Calculated properties

- LiCrAsBr (space group P3m1), on the lattice of LiCrAsI: GGA-PBE lowest Γ-point phonon frequency excluding acoustic modes (imaginary reported as negative) 68.47 cm⁻¹
- δ2-MoN, -1% equibiaxial strain in (0001): PET-OMAD-S (machine-learned potential) strain energy 3.636 meV per atom, mean in-plane stress σ∥ (positive = tensile) -6.072 GPa